Calculated properties

crystal  symmetry  method  result
Cd2 F8 Mn1 Sr1  I$\bar{4}$  r2SCAN+U  E above hull 31 meV per atom; density ρ 5.26 g/cm3
In2 Mg5 Ni1 Pd2  P4/mbm  DFT (r2SCAN)  resistivity × MFP, worst axis 15.6 ×10⁻¹⁶ Ω m²